First-principles data

a-InGaZnO4 model prepared by cooling at 270 K/ps, Ga atom (with a share of the trapped electrons; neighbours O at 1.89, 1.89 and 1.95 Å; nearest metal Zn at 2.53 Å; 1.45 Å from the defect) at an O vacancy (charge 0; the missing O was bonded to 1 In, 1 Ga and 2 Zn; nearest metals Ga at 1.5 Å, Zn at 1.8 Å, In at 2.3 Å, Zn at 2.6 Å and Ga at 3.4 Å) by r2SCAN meta-GGA (remark: such values missed their lab check; a learned potential made the glass; the structure isn't a minimum in HSE06; includes a lasting rearrangement of the glass) -> gallium-71 quadrupolar coupling C_Q -23.2 MHz, quadrupolar asymmetry parameter ηQ 0.30